Simulation summary

- Na2ScInCl6 (R3), +0.75% uniaxial strain along [1-100]: DFT-PBEsol (remark: doubtful) hole conductivity effective mass (directional harmonic mean) 7.212 m0
- Ge3C4 (C2/m): DFT (r2SCAN) hole conductivity effective mass (directional harmonic mean) 0.294 m0
- Yb4Bi2O (I4/mmm): DFT-PBEsol (remark: 4f levels left out) hole conductivity effective mass (directional harmonic mean) 0.123 m0, G_VRH 36.98 GPa, modulus of elasticity (Hill average) 91.00 GPa, elastic stiffness coefficient c11 124.5 GPa, elastic stiffness coefficient c12 24.61 GPa
- CdB2O4 (I4/m), -2.4% uniaxial strain along [001]: DFT (r2SCAN) hole conductivity effective mass (directional harmonic mean) 1.485 m0, E_strain 8.097 meV/atom, longitudinal stress in uniaxial tension (+) or compression (−) -10.02 GPa
- Na4HgP2 (R-3m), +1.5% uniaxial strain along [0001]: DFT (r2SCAN) hole conductivity effective mass (directional harmonic mean) 0.833 m0, E_strain 1.011 meV/atom, longitudinal stress in uniaxial tension (+) or compression (−) 0.858 GPa
- ordered Cs0.5Na0.5Br (P4/nmm), +1.5% biaxial strain in the (001) plane: mTASK (remark: doubtful) hole conductivity effective mass (directional harmonic mean) 1.694 m0
- ordered In0.25Al0.5Ga0.25P0.75Sb0.25 (Imm2): AK13 hole conductivity effective mass (directional harmonic mean) 0.309 m0
- ordered Ga0.625Al0.375Se0.875S0.125 (P3m1), at 1 GPa: mTASK hole conductivity effective mass (directional harmonic mean) 1.417 m0
- carbon dioxide (P42/mnm), at 1.5 GPa: rVV10 (remark: doubtful) hole conductivity effective mass (directional harmonic mean) 2.469 m0
- CuCdHgGaSe4 (I-4): DFT (r2SCAN) (remark: doubtful: the gap is so narrow that the bands may be inverted) hole conductivity effective mass (directional harmonic mean) 0.099 m0
- tellurium tetrabromide (I41/amd): rev-vdW-DF2 (remark: doubtful) hole conductivity effective mass (directional harmonic mean) 2.486 m0
- ScAgOSe (P4/nmm): PBEsol+SOC (remark: doubtful) hole conductivity effective mass (directional harmonic mean) 0.388 m0
- C6H4ClNO (P21), at 1 GPa: r2SCAN+D3(BJ) hole conductivity effective mass (directional harmonic mean) 5.433 m0
- K2PuCl6 (P-3m1): hybrid DFT (HSE06) hole conductivity effective mass (directional harmonic mean) 2.293 m0, maximum atom-resolved spin moment 3.975 Bohr magnetons
- C32H30O8S2 (P-1), at 1.5 GPa: v2-sregTM hole conductivity effective mass (directional harmonic mean) 5.832 m0
- ordered In0.1Ga0.1Al0.8As0.4P0.6 (Pm), +0.75% biaxial strain in the (001) plane: TASK hole conductivity effective mass (directional harmonic mean) 0.335 m0
- rhombohedral LaAlO3 (R-3c), +1.2% shear strain between [1-100] and [11-20]: DFT-PBEsol (remark: doubtful) hole conductivity effective mass (directional harmonic mean) 1.477 m0
- AgZnSbO4 (I-4): DFT (r2SCAN) (remark: doubtful) hole conductivity effective mass (directional harmonic mean) 2.577 m0
- Si3TeO8 (C2), on the lattice of TeSe3O8: SCAN+rVV10 (remark: doubtful) hole conductivity effective mass (directional harmonic mean) 1.758 m0
- PoBiBr (P3m1): r2SCAN+D3(BJ) hole conductivity effective mass (directional harmonic mean) 0.819 m0, median energy of optical excitations 3.338 eV
- ScAu3O6 (P-1): DFT (r2SCAN) (remark: doubtful: two programs disagree under PBEsol) hole conductivity effective mass (directional harmonic mean) 2.300 m0
- C3H12AlN (R3m), at 3 GPa: MGGAC (remark: doubtful) hole conductivity effective mass (directional harmonic mean) 2.218 m0
- C9H7N3 (P-1): rVV10 (remark: doubtful) hole conductivity effective mass (directional harmonic mean) 4.583 m0
- PbZn6S7 (R3m): DFT-PBEsol hole conductivity effective mass (directional harmonic mean) 0.532 m0
- brookite titania, +1.8% shear strain between [001] and [100]: GFN1-xTB (tight binding) hole conductivity effective mass (directional harmonic mean) 3.026 m0, E_strain 0.659 meV/atom, tangential stress 1.222 GPa; vs experiment: unstrained TiO2 (anatase, I41/amd): hole mass = 0.8 m_e (298 K)
- N (P-1): r2SCAN+D3(BJ) (remark: doubtful) hole conductivity effective mass (directional harmonic mean) 5.231 m0
- C4H6N4O3S2 (P-1): r2SCAN+D3(BJ) (remark: doubtful) hole conductivity effective mass (directional harmonic mean) 6.058 m0
- ordered Cu2Cd0.5Hg0.5Br4 (Amm2): DFT (LDA) (remark: doubtful: the gap is so narrow that the bands may be inverted) hole conductivity effective mass (directional harmonic mean) 0.356 m0
- ScSbSe3, sheet: LAK hole conductivity effective mass (directional harmonic mean) 0.455 m0
- Bi2Sb2SeTe5 (Cm): r2SCAN+D3(BJ) hole conductivity effective mass (directional harmonic mean) 0.169 m0
- BaLa2O4 (Cmcm), +0.75% uniaxial strain along [100]: vdW-DF2 hole conductivity effective mass (directional harmonic mean) 1.850 m0
- PbZn3SSe3 (Pmm2), +1.5% uniaxial strain along [010]: DFT-PBEsol (remark: doubtful) hole conductivity effective mass (directional harmonic mean) 0.450 m0